DFT results

InP, selenium substitutional on phosphorus, in the q = +1 charge state by PBEsol => on-site force constant of Se (in any direction) 6.7 eV/Å²